formula & symmetry & system & theory & remark & ⁹¹Zr Fermi contact term A$_{iso}$ [MHz] \\
\hline
monoclinic zirconium oxide & - & O–H complex (O$_{\mathrm{i}}$–H$_{\mathrm{i}}$), charge 0, spin 1/2, about C1 symmetry, nucleus: Zr with 8 O at 2.10 to 2.40 Å, 2.21 Å from the atom with the most spin & r2SCAN on HSE06 geometries & this charge is never the stable one; the isotropic part is numerically unsure by about 3 MHz; the isotropic part lacks core polarization; in a test radical the isotropic part was over 25% off the all-electron value & 8.22 \\
HfZrO4 & Pc & interstitial H, polar orthorhombic phase, Hf and Zr in alternate (001) planes, charge 0, spin 1/2, about C1 symmetry, nucleus: Zr with 7 O at 2.05 to 2.25 Å, 3.53 Å from the atom with the most spin & hybrid DFT (HSE06) & hardly checked against measurements for such a metal; this charge is never the stable one; much of the isotropic part may be the PAW potential's error; the isotropic part is numerically unsure by about 3 MHz; the orbital term is left out, and may be large; the isotropic part lacks core polarization & -12.4 \\